Within optB88-vdW, Zr₃Ru (space group Immm, #71) (remark: without LO-TO splitting) is found to have an ω_max(Γ) of 220 1/cm. Within SCAN+rVV10, LaSbS₂F₂ (space group Pmn2₁, #31) is found to have an average volume per atom of 19.0 Å³/atom. Within GW (G₀W₀@HSE06), CaMgBiBr (space group R-3m, #166) is found to have a calculated electronic band gap of 2.32 eV. Within mBEEF, CeZrPd2Sb2 (space group C2/m) (+3% uniaxial strain along [11-20]) is found to have a total magnetic moment per atom of 0.00 Bohr magnetons per atom. Within PET-OMAD-S (machine-learned potential), YSc₃P₄ (space group Pm-3m, #221) is found to have an isotropic shear modulus μ (Hill approximation) of 55.74 GPa, a Young's modulus (Voigt–Reuss–Hill average) of 141.1 GPa, a highest Gamma-point phonon wavenumber of the calculated cell of 354.7 1/cm, a ΔE_mix vs. Fm-3m ScP and Fm-3m YP of 41.33 meV per atom, a Voigt-Reuss-Hill Poisson ratio ν_VRH of 0.266 and a longitudinal sound speed in the polycrystalline material of 6.821 km/s. NbNi₂ (space group P6/mmm, #191) was studied in GGA-PBEsol, where its lowest ω_opt(Γ) (< 0 if imaginary) equals 30.24 1/cm. Within HISS, V₄MoAl (space group P4/mmm, #123) is found to have a DOS within ~0.4 eV of EF of 0.598 states/eV per atom. Within r2SCAN meta-GGA, MnGa (space group Cmcm, #63) is found to have a lowest ω_opt(Γ) (< 0 if imaginary) of 78.52 1/cm.